Computed values

transition-state theory on ωB97M-V//r²SCAN+rVV10 gives the reaction O-H* + InMe3 → O-InMe2* + CH4 (first ligand exchange) on germanium (100)-(2×1) surface passivated with one OH and one H per dimer, OH groups in a line on one side of the dimer row (1.28 nm² cell) (remark: r2SCAN+rVV10 missed its lab check on barriers) a log10 of the rate of crossing the barrier in s⁻¹ (from the gas at 1 Torr, per free site, 200 °C) of 0.7, a log10 of the rate of crossing the barrier in s⁻¹ (from the gas at 1 Torr, per free site, 300 °C) of 0.6, a log10 of the rate of crossing the barrier in s⁻¹ (from the gas at 1 Torr, per free site, 400 °C) of 0.5, a log10 of the rate constant of crossing the barrier in s⁻¹ (from the adsorbed state, 100 °C) of 0.6, a log10 of the rate constant of crossing the barrier in s⁻¹ (from the adsorbed state, 200 °C) of 3.3 and a log10 of the rate constant of crossing the barrier in s⁻¹ (from the adsorbed state, 300 °C) of 5.0.

transition-state theory on RPBE//r²SCAN+rVV10 predicts that the reaction ZnEt2 → ZnEt* + Et* (dissociative adsorption) on monolayer h-BN (1.35 nm² cell) (remark: r2SCAN+rVV10 missed its lab check on barriers) has a log10 of the rate of crossing the barrier in s⁻¹ (from the gas at 1 Torr, per free site, 100 °C) of -29.1, a log10 of the rate of crossing the barrier in s⁻¹ (from the gas at 1 Torr, per free site, 200 °C) of -22.9, a log10 of the rate of crossing the barrier in s⁻¹ (from the gas at 1 Torr, per free site, 300 °C) of -18.9 and a log10 of the rate of crossing the barrier in s⁻¹ (from the gas at 1 Torr, per free site, 400 °C) of -16.1.

transition-state theory on HSE06-D3(BJ)//r²SCAN+rVV10 gives the etch step (*N)2(*NH)SiCl + HF(g) → (*N)(*NH)SiClF + *NH (HF breaking the Si-N back bond (to *N)) on β-Si3N4(0001) surface with 6.0 Cl atoms and 6.0 NH groups per nm² (1.50 nm² cell) (remark: r2SCAN+rVV10 missed its lab check on barriers; a higher saddle may lie on the way) a log10 of the rate of crossing the barrier in s⁻¹ (from the gas at 1 Torr, per free site, 25 °C) of -26.3, a log10 of the rate of crossing the barrier in s⁻¹ (from the gas at 1 Torr, per free site, 250 °C) of -14.1, a log10 of the rate of crossing the barrier in s⁻¹ (from the gas at 1 Torr, per free site, 600 °C) of -7.5 and a log10 of the rate constant of crossing the barrier in s⁻¹ (from the adsorbed state, 25 °C) of -19.9.

transition-state theory on HSE06-D3(BJ)//r²SCAN+rVV10 with a CCSD(T) cluster correction predicts that the etch step (*CH2)SiF(CH3)2 + H2O(g) → *CH3 + SiF(CH3)2(OH)(g) (H2O breaking the last Si-C back bond) on α-cristobalite SiO2(101) with 4.9 single silanols per nm² (1.63 nm² cell) (remark: r2SCAN+rVV10 missed its lab check on barriers) has a log10 of the rate of crossing the barrier in s⁻¹ (from the gas at 1 Torr, per free site, 25 °C) of -28.4, a log10 of the rate of crossing the barrier in s⁻¹ (from the gas at 1 Torr, per free site, 250 °C) of -15.2, a log10 of the rate of crossing the barrier in s⁻¹ (from the gas at 1 Torr, per free site, 600 °C) of -8.0, a log10 of the rate constant of crossing the barrier in s⁻¹ (from the adsorbed state, 25 °C) of -27.1, a log10 of the rate constant of crossing the barrier in s⁻¹ (from the adsorbed state, 250 °C) of -9.9 and a log10 of the rate constant of crossing the barrier in s⁻¹ (from the adsorbed state, 600 °C) of -0.7.

transition-state theory on r²SCAN+rVV10 predicts that the reaction O-AlMe(OiPr)* + H2O → O-Al(OH)(OiPr)* + CH4 (co-reactant's ligand exchange; following O-H* + AlMe2(OiPr) → O-AlMe(OiPr)* + CH4; the grafted Al is bonded to two O of the surface) on hydroxylated monoclinic-phase ZrO2(-111) at 4.5 bridging OH per nm² (1.33 nm² cell) (remark: this method missed its lab check on barriers; a higher saddle may lie on the way; the barrier may be largely the molecule's release from another site) has a log10 of the rate of crossing the barrier in s⁻¹ (from the gas at 1 Torr, per free site, 300 °C) of 1.2, a log10 of the rate of crossing the barrier in s⁻¹ (from the gas at 1 Torr, per free site, 400 °C) of 1.3, a log10 of the rate constant of crossing the barrier in s⁻¹ (from the adsorbed state, 100 °C) of -3.6, a log10 of the rate constant of crossing the barrier in s⁻¹ (from the adsorbed state, 200 °C) of -0.2, a log10 of the rate constant of crossing the barrier in s⁻¹ (from the adsorbed state, 300 °C) of 2.0 and a log10 of the rate constant of crossing the barrier in s⁻¹ (from the adsorbed state, 400 °C) of 3.6.

transition-state theory on r²SCAN+rVV10 gives the etch step CH3Cl(g) → CH3 (on 1 O) + Cl (on 1 Al), with the surface's O-Al and O-Al formed (CH3Cl breaking its C-Cl bond) on bare α-Al2O3(0001) (1.37 nm² cell) (remark: not checked against measurements) a log10 of the rate of crossing the barrier in s⁻¹ (from the gas at 1 Torr, per free site, 250 °C) of -0.9, a log10 of the rate of crossing the barrier in s⁻¹ (from the gas at 1 Torr, per free site, 600 °C) of 0.1, a log10 of the rate constant of crossing the barrier in s⁻¹ (from the adsorbed state, 25 °C) of -6.8, a log10 of the rate constant of crossing the barrier in s⁻¹ (from the adsorbed state, 250 °C) of 1.2 and a log10 of the rate constant of crossing the barrier in s⁻¹ (from the adsorbed state, 600 °C) of 5.5.

transition-state theory on HSE06-D3(BJ)//r²SCAN+rVV10 with a ωB97M-V cluster correction predicts that the etch step (*Si)2SiCl2 + Cl2(g) → (*Si)SiCl3 + *SiCl (Cl2 breaking the Si-Si back bond; once the site has reacted with 1 Cl2) on (100) surface of Si0.5Ge0.5 in the 2×1 reconstruction with one Cl at each end of every dimer (at the Si that starts bonded to Cl at 2.04, Cl at 2.06, Si at 2.33 and Si at 2.33 Å, whose 2.33 Å bond breaks, 1.22 nm² cell) (remark: r2SCAN+rVV10 missed its lab check on barriers; a higher saddle may lie on the way; a lower path may exist; includes the strain of a crowded layer; one random arrangement of the alloy) has a log10 of the rate of crossing the barrier in s⁻¹ (from the gas at 1 Torr, per free site, 25 °C) of -20.6, a log10 of the rate of crossing the barrier in s⁻¹ (from the gas at 1 Torr, per free site, 250 °C) of -10.8, a log10 of the rate of crossing the barrier in s⁻¹ (from the gas at 1 Torr, per free site, 600 °C) of -5.4, a log10 of the rate constant of crossing the barrier in s⁻¹ (from the adsorbed state, 25 °C) of -13.8 and a log10 of the rate constant of crossing the barrier in s⁻¹ (from the adsorbed state, 250 °C) of -3.0.

transition-state theory on r²SCAN+rVV10 predicts that the reaction SiH4(g) + H* → SiH3* + H2(g) (exchange with a surface group; the molecule's H atom bonds to the surface group's H atom, and the rest of the molecule stays on the surface) at a surface P atom on H-covered In0.5Ga0.5P(001)-2×2 (one H on each dimer, 1.28 nm² cell) (remark: not checked against measurements; one random arrangement of the alloy) has a log10 of the rate of crossing the barrier in s⁻¹ (from the gas at 1 Torr, per free site, 400 °C) of -4.2, a log10 of the rate of crossing the barrier in s⁻¹ (from the gas at 1 Torr, per free site, 550 °C) of -2.7, a log10 of the rate of crossing the barrier in s⁻¹ (from the gas at 1 Torr, per free site, 700 °C) of -1.7, a log10 of the rate constant of crossing the barrier in s⁻¹ (from the adsorbed state, 400 °C) of 2.8 and a log10 of the rate constant of crossing the barrier in s⁻¹ (from the adsorbed state, 550 °C) of 4.5.

transition-state theory on r²SCAN+rVV10 gives the reaction GaCH3(g) + H* → GaH(CH3)* (insertion in a surface bond) at a surface Sn atom next to Ge on H-covered Ge(001)-2×1 (2.56 nm² cell) (remark: not checked against measurements) a log10 of the rate of crossing the barrier in s⁻¹ (from the gas at 1 Torr, per free site, 300 °C) of 3.7, a log10 of the rate of crossing the barrier in s⁻¹ (from the gas at 1 Torr, per free site, 400 °C) of 3.5, a log10 of the rate of crossing the barrier in s⁻¹ (from the gas at 1 Torr, per free site, 500 °C) of 3.4, a log10 of the rate constant of crossing the barrier in s⁻¹ (from the adsorbed state, 300 °C) of 10.0, a log10 of the rate constant of crossing the barrier in s⁻¹ (from the adsorbed state, 400 °C) of 10.3 and a log10 of the rate constant of crossing the barrier in s⁻¹ (from the adsorbed state, 500 °C) of 10.6.

transition-state theory on r²SCAN+rVV10 predicts that the etch step (*Si)2(*SiCl)SiCl + CF3(g) → (*Si)(*SiCl)SiCl(CF3) + *Si• (CF3• breaking the Si-Si back bond) on Si(100)-(2×1):Cl with one Cl per dimer atom (1.18 nm² cell) (remark: this method missed its lab check on barriers; a higher saddle may lie on the way; a lower path may exist; semilocal DFT tends to lower or remove radicals' barriers) has a log10 of the rate of crossing the barrier in s⁻¹ (from the gas at 1 Torr, per free site, 25 °C) of -12.0, a log10 of the rate of crossing the barrier in s⁻¹ (from the gas at 1 Torr, per free site, 250 °C) of -6.4, a log10 of the rate of crossing the barrier in s⁻¹ (from the gas at 1 Torr, per free site, 600 °C) of -3.3 and a log10 of the rate constant of crossing the barrier in s⁻¹ (from the adsorbed state, 25 °C) of -3.4.

transition-state theory on RPBE//r²SCAN+rVV10 gives the etch step *TiBr2 + HBr(g) → *TiBr2-Br + H (on 1 O), where Br is shared with Ti (HBr splitting its H-Br bond; once the site has reacted with 2 HBr) on bare TiO2 anatase (001) (1.28 nm² cell) (remark: not checked against measurements; the reference surface relaxed to a lower form; the surface is metastable, as it has a lower form) a log10 of the rate of crossing the barrier in s⁻¹ (from the gas at 1 Torr, per free site, 25 °C) of -25.7, a log10 of the rate of crossing the barrier in s⁻¹ (from the gas at 1 Torr, per free site, 250 °C) of -13.6 and a log10 of the rate of crossing the barrier in s⁻¹ (from the gas at 1 Torr, per free site, 600 °C) of -7.1.

transition-state theory on ωB97M-V//r²SCAN+rVV10 gives the ligand transfer F* + SOCl2 → Cl* + SOFCl, which hands Cl to a top Ga atom (originally bonded to 5 F) on GaF3(01-12) at its fivefold site (2.01 nm² cell) (remark: r2SCAN+rVV10 missed its lab check on barriers; the barrier may be largely the molecule's release from another site; the products lie above the transition state) a log10 of the rate of crossing the barrier in s⁻¹ (from the gas at 1 Torr, per free site, 350 °C) of 3.3, a log10 of the rate constant of crossing the barrier in s⁻¹ (from the adsorbed state, 150 °C) of 0.6, a log10 of the rate constant of crossing the barrier in s⁻¹ (from the adsorbed state, 250 °C) of 2.8 and a log10 of the rate constant of crossing the barrier in s⁻¹ (from the adsorbed state, 350 °C) of 4.4.

transition-state theory on rev-vdW-DF2//r²SCAN+rVV10 predicts that the etch step (*C)2(*CH)CH + H(g) → (*C)(*CH)CH2 + *C• (H• breaking the C-C back bond) on hydrogen-terminated diamond(100) (2×1), a single H on every dimer atom (1.01 nm² cell) (remark: r2SCAN+rVV10 missed its lab check on barriers; semilocal DFT tends to lower or remove radicals' barriers) has a log10 of the rate of crossing the barrier in s⁻¹ (from the gas at 1 Torr, per free site, 25 °C) of -19.4, a log10 of the rate of crossing the barrier in s⁻¹ (from the gas at 1 Torr, per free site, 250 °C) of -9.0, a log10 of the rate of crossing the barrier in s⁻¹ (from the gas at 1 Torr, per free site, 600 °C) of -3.4 and a log10 of the rate constant of crossing the barrier in s⁻¹ (from the adsorbed state, 25 °C) of -14.7.

transition-state theory on r²SCAN+rVV10 gives the etch step SF6(g) → 2 F (each on 1 Ti) + SF4 (on 1 Ti), where the SF4 is held only through its F, with no bond from its S to the surface (SF6 breaking its S-F bond) on clean TiC(100) (1.21 nm² cell) (remark: not checked against measurements; a lower path may exist) a log10 of the rate of crossing the barrier in s⁻¹ (from the gas at 1 Torr, per free site, 25 °C) of 3.2, a log10 of the rate of crossing the barrier in s⁻¹ (from the gas at 1 Torr, per free site, 250 °C) of 3.4, a log10 of the rate of crossing the barrier in s⁻¹ (from the gas at 1 Torr, per free site, 600 °C) of 3.8, a log10 of the rate constant of crossing the barrier in s⁻¹ (from the adsorbed state, 25 °C) of 9.1, a log10 of the rate constant of crossing the barrier in s⁻¹ (from the adsorbed state, 250 °C) of 11.1 and a log10 of the rate constant of crossing the barrier in s⁻¹ (from the adsorbed state, 600 °C) of 12.2.

transition-state theory on RPBE//r²SCAN+rVV10 predicts that the ligand transfer F* + SiCl4 → Cl* + SiFCl3, which hands Cl to the added Zn atom (originally bonded to 5 F) on ZnF2(110) surface with one added formula unit of ZnF2 (1.65 nm² cell) (remark: r2SCAN+rVV10 missed its lab check on barriers; a barrierless path may exist) has a log10 of the rate of crossing the barrier in s⁻¹ (from the gas at 1 Torr, per free site, 350 °C) of -2.9.

transition-state theory on HSE06-D3(BJ)//r²SCAN+rVV10 predicts that the reaction O-ZnMe* + H2O → O-Zn(OH)* + CH4 (co-reactant's ligand exchange; following O-H* + ZnMe2 → O-ZnMe* + CH4; the grafted Zn is bonded to one O and two OH of the surface) on hydroxylated β-Ga2O3(010) with 5.8 terminal and 5.8 bridging OH/nm² (1.37 nm² cell) (remark: r2SCAN+rVV10 missed its lab check on barriers) has a log10 of the rate of crossing the barrier in s⁻¹ (from the gas at 1 Torr, per free site, 100 °C) of -3.9, a log10 of the rate of crossing the barrier in s⁻¹ (from the gas at 1 Torr, per free site, 200 °C) of -2.8, a log10 of the rate of crossing the barrier in s⁻¹ (from the gas at 1 Torr, per free site, 300 °C) of -2.1, a log10 of the rate of crossing the barrier in s⁻¹ (from the gas at 1 Torr, per free site, 400 °C) of -1.6, a log10 of the rate constant of crossing the barrier in s⁻¹ (from the adsorbed state, 100 °C) of -1.7 and a log10 of the rate constant of crossing the barrier in s⁻¹ (from the adsorbed state, 200 °C) of 1.3.

transition-state theory on RPBE//r²SCAN+rVV10 predicts that the reaction H2 → H* + H* (dissociative adsorption) on clean InAs(110) (1.57 nm² cell) (remark: r2SCAN+rVV10 missed its lab check on barriers) has a log10 of the rate of crossing the barrier in s⁻¹ (from the gas at 1 Torr, per free site, 100 °C) of -17.0, a log10 of the rate of crossing the barrier in s⁻¹ (from the gas at 1 Torr, per free site, 200 °C) of -12.5, a log10 of the rate of crossing the barrier in s⁻¹ (from the gas at 1 Torr, per free site, 300 °C) of -9.6 and a log10 of the rate of crossing the barrier in s⁻¹ (from the gas at 1 Torr, per free site, 400 °C) of -7.6.

transition-state theory on RPBE//r²SCAN+rVV10 predicts that the ligand transfer F* + B(CH3)3 → CH3* + BF(CH3)2, which hands CH3 to a top Zr atom (originally bonded to 6 F) on β-ZrF4(100) (1.54 nm² cell) (remark: r2SCAN+rVV10 missed its lab check on barriers; a lower path may exist) has a log10 of the rate of crossing the barrier in s⁻¹ (from the gas at 1 Torr, per free site, 150 °C) of -18.0, a log10 of the rate of crossing the barrier in s⁻¹ (from the gas at 1 Torr, per free site, 250 °C) of -14.7 and a log10 of the rate of crossing the barrier in s⁻¹ (from the gas at 1 Torr, per free site, 350 °C) of -12.4.

transition-state theory on HSE06-D3(BJ)//r²SCAN+rVV10 gives the etch step (*Si)3CH + CF3(g) → (*Si)3C• + CHF3(g) (CF3• taking H) on 4H-SiC(000-1), with one H on each top C atom (0.98 nm² cell) (remark: this method missed its lab check on barriers; on the hexagonally stacked one of this polytype's two terraces; semilocal DFT tends to lower or remove radicals' barriers) a log10 of the rate of crossing the barrier in s⁻¹ (from the gas at 1 Torr, per free site, 25 °C) of 3.1, a log10 of the rate of crossing the barrier in s⁻¹ (from the gas at 1 Torr, per free site, 250 °C) of 2.8, a log10 of the rate of crossing the barrier in s⁻¹ (from the gas at 1 Torr, per free site, 600 °C) of 2.9, a log10 of the rate constant of crossing the barrier in s⁻¹ (from the adsorbed state, 25 °C) of 10.8 and a log10 of the rate constant of crossing the barrier in s⁻¹ (from the adsorbed state, 250 °C) of 11.4.

transition-state theory on r²SCAN+rVV10 predicts that the reaction N2H4(g) → NH2* + NH2* (dissociative adsorption; NH2 goes to the N atom and NH2 to the In atom) at two bonded surface atoms (bare In and bare N) on clean InN (10-10) (1.61 nm² cell) (remark: this method missed its lab check on barriers; a higher saddle may lie on the way) has a log10 of the rate of crossing the barrier in s⁻¹ (from the gas at 1 Torr, per free site, 550 °C) of -4.6, a log10 of the rate of crossing the barrier in s⁻¹ (from the gas at 1 Torr, per free site, 700 °C) of -3.2, a log10 of the rate constant of crossing the barrier in s⁻¹ (from the adsorbed state, 400 °C) of -8.5, a log10 of the rate constant of crossing the barrier in s⁻¹ (from the adsorbed state, 550 °C) of -3.9 and a log10 of the rate constant of crossing the barrier in s⁻¹ (from the adsorbed state, 700 °C) of -0.7.

transition-state theory on ωB97M-V//r²SCAN+rVV10 predicts that the ligand transfer F* + SOCl2 → Cl* + SOFCl, which hands Cl to the added Al atom (originally bonded to 5 F) on α-AlF3(01-12) with one added AlF3 unit (1.92 nm² cell) (remark: r2SCAN+rVV10 missed its lab check on barriers; a lower path may exist; the barrier may be largely the molecule's release from another site) has a log10 of the rate of crossing the barrier in s⁻¹ (from the gas at 1 Torr, per free site, 350 °C) of -8.1, a log10 of the rate constant of crossing the barrier in s⁻¹ (from the adsorbed state, 150 °C) of -17.9, a log10 of the rate constant of crossing the barrier in s⁻¹ (from the adsorbed state, 250 °C) of -11.9 and a log10 of the rate constant of crossing the barrier in s⁻¹ (from the adsorbed state, 350 °C) of -7.9.

transition-state theory on rev-vdW-DF2//r²SCAN+rVV10 gives the reaction WF6 → WF5* + F* (dissociative adsorption) on bare Au(111) (1.16 nm² cell) (remark: r2SCAN+rVV10 missed its lab check on barriers) a log10 of the rate of crossing the barrier in s⁻¹ (from the gas at 1 Torr, per free site, 100 °C) of -26.2, a log10 of the rate of crossing the barrier in s⁻¹ (from the gas at 1 Torr, per free site, 200 °C) of -20.2, a log10 of the rate of crossing the barrier in s⁻¹ (from the gas at 1 Torr, per free site, 300 °C) of -16.3, a log10 of the rate of crossing the barrier in s⁻¹ (from the gas at 1 Torr, per free site, 400 °C) of -13.6, a log10 of the rate constant of crossing the barrier in s⁻¹ (from the adsorbed state, 100 °C) of -18.1 and a log10 of the rate constant of crossing the barrier in s⁻¹ (from the adsorbed state, 200 °C) of -11.7.

transition-state theory on HSE06-D3(BJ)//r²SCAN+rVV10 gives the ligand transfer F* + SiHCl(CH3)2 → H* + SiFCl(CH3)2, which hands H to a top Al atom (originally bonded to 4 F and 2 O) on amorphous AlOF (1.39 nm² cell) (remark: r2SCAN+rVV10 missed its lab check on barriers; a lower path may exist; one site of one small amorphous model; the barrier may be largely the molecule's release from another site; the starting site has a lower form) a log10 of the rate of crossing the barrier in s⁻¹ (from the gas at 1 Torr, per free site, 150 °C) of -12.1, a log10 of the rate of crossing the barrier in s⁻¹ (from the gas at 1 Torr, per free site, 250 °C) of -9.8, a log10 of the rate of crossing the barrier in s⁻¹ (from the gas at 1 Torr, per free site, 350 °C) of -8.3, a log10 of the rate constant of crossing the barrier in s⁻¹ (from the adsorbed state, 150 °C) of -10.2, a log10 of the rate constant of crossing the barrier in s⁻¹ (from the adsorbed state, 250 °C) of -6.1 and a log10 of the rate constant of crossing the barrier in s⁻¹ (from the adsorbed state, 350 °C) of -3.3.

transition-state theory on r²SCAN+rVV10 gives the etch step CHF3(g) → CHF2 (on 1 S) + F (on 1 Zn) (CHF3 breaking its C-F bond) on bare zinc-blende ZnS(110) (1.22 nm² cell) (remark: not checked against measurements) a log10 of the rate of crossing the barrier in s⁻¹ (from the gas at 1 Torr, per free site, 25 °C) of -19.8, a log10 of the rate of crossing the barrier in s⁻¹ (from the gas at 1 Torr, per free site, 250 °C) of -10.5, a log10 of the rate of crossing the barrier in s⁻¹ (from the gas at 1 Torr, per free site, 600 °C) of -5.4, a log10 of the rate constant of crossing the barrier in s⁻¹ (from the adsorbed state, 25 °C) of -14.8, a log10 of the rate constant of crossing the barrier in s⁻¹ (from the adsorbed state, 250 °C) of -3.4 and a log10 of the rate constant of crossing the barrier in s⁻¹ (from the adsorbed state, 600 °C) of 2.7.

transition-state theory on rev-vdW-DF2//r²SCAN+rVV10 gives the ligand transfer F* + HBr → Br* + HF, which hands Br to a top Sn atom (originally bonded to 5 O and 1 F) on rutile-structured SnO2(110) after surface fluorination to 9.3 F/nm² (1.29 nm² cell) (remark: r2SCAN+rVV10 missed its lab check on barriers; sensitive to the slab's thickness) a log10 of the rate of crossing the barrier in s⁻¹ (from the gas at 1 Torr, per free site, 150 °C) of -4.0, a log10 of the rate of crossing the barrier in s⁻¹ (from the gas at 1 Torr, per free site, 250 °C) of -2.8, a log10 of the rate of crossing the barrier in s⁻¹ (from the gas at 1 Torr, per free site, 350 °C) of -2.0, a log10 of the rate constant of crossing the barrier in s⁻¹ (from the adsorbed state, 150 °C) of 2.0, a log10 of the rate constant of crossing the barrier in s⁻¹ (from the adsorbed state, 250 °C) of 3.8 and a log10 of the rate constant of crossing the barrier in s⁻¹ (from the adsorbed state, 350 °C) of 5.0.

transition-state theory on HSE06-D3(BJ)//r²SCAN+rVV10 predicts that the ligand transfer O* + CF4 → O-CF3* + F*, which hands F to a top In atom (originally bonded to 5 O) on bare bixbyite In2O3(111) (1.78 nm² cell) (remark: not checked against measurements; the ligand ends on another atom) has a log10 of the rate of crossing the barrier in s⁻¹ (from the gas at 1 Torr, per free site, 150 °C) of -28.4, a log10 of the rate of crossing the barrier in s⁻¹ (from the gas at 1 Torr, per free site, 250 °C) of -22.5, a log10 of the rate of crossing the barrier in s⁻¹ (from the gas at 1 Torr, per free site, 350 °C) of -18.5, a log10 of the rate constant of crossing the barrier in s⁻¹ (from the adsorbed state, 150 °C) of -21.0, a log10 of the rate constant of crossing the barrier in s⁻¹ (from the adsorbed state, 250 °C) of -14.7 and a log10 of the rate constant of crossing the barrier in s⁻¹ (from the adsorbed state, 350 °C) of -10.5.

transition-state theory on rev-vdW-DF2//r²SCAN+rVV10 predicts that the ligand transfer F* + Ga(CH3)3 → CH3* + GaF(CH3)2, which hands CH3 to a top Sn atom (originally bonded to 6 F) on SnF4 (001) (1.65 nm² cell) (remark: r2SCAN+rVV10 missed its lab check on barriers) has a log10 of the rate of crossing the barrier in s⁻¹ (from the gas at 1 Torr, per free site, 150 °C) of -2.9, a log10 of the rate of crossing the barrier in s⁻¹ (from the gas at 1 Torr, per free site, 250 °C) of -2.5 and a log10 of the rate of crossing the barrier in s⁻¹ (from the gas at 1 Torr, per free site, 350 °C) of -2.2.

transition-state theory on rev-vdW-DF2//r²SCAN+rVV10 gives the ligand transfer F* + HCOOH → HCOO* + HF, which hands HCOO to a top Mg atom (originally bonded to 5 F) on MgF2(110) (1.58 nm² cell) (remark: r2SCAN+rVV10 missed its lab check on barriers; a lower path may exist) a log10 of the rate of crossing the barrier in s⁻¹ (from the gas at 1 Torr, per free site, 350 °C) of 1.7, a log10 of the rate constant of crossing the barrier in s⁻¹ (from the adsorbed state, 150 °C) of -1.8, a log10 of the rate constant of crossing the barrier in s⁻¹ (from the adsorbed state, 250 °C) of 0.9 and a log10 of the rate constant of crossing the barrier in s⁻¹ (from the adsorbed state, 350 °C) of 2.8.

transition-state theory on HSE06-D3(BJ)//r²SCAN+rVV10 gives the reaction O-Hf(NEtMe)3* + H2O → O-Hf(NEtMe)2(OH)* + HNEtMe (co-reactant's ligand exchange; following O-H* + Hf(NEtMe)4 → O-Hf(NEtMe)3* + HNEtMe; the grafted Hf is bonded to two O of the surface) on OH-terminated amorphous InGaZnO4 (6.9 OH/nm²) (1.16 nm² cell) (remark: r2SCAN+rVV10 missed its lab check on barriers; one patch of a glass that a learned potential made; the products lie above the transition state; the reference surface relaxed to a lower form) a log10 of the rate of crossing the barrier in s⁻¹ (from the gas at 1 Torr, per free site, 200 °C) of 4.9, a log10 of the rate of crossing the barrier in s⁻¹ (from the gas at 1 Torr, per free site, 300 °C) of 4.5, a log10 of the rate of crossing the barrier in s⁻¹ (from the gas at 1 Torr, per free site, 400 °C) of 4.2, a log10 of the rate constant of crossing the barrier in s⁻¹ (from the adsorbed state, 100 °C) of 4.9, a log10 of the rate constant of crossing the barrier in s⁻¹ (from the adsorbed state, 200 °C) of 6.6 and a log10 of the rate constant of crossing the barrier in s⁻¹ (from the adsorbed state, 300 °C) of 7.7.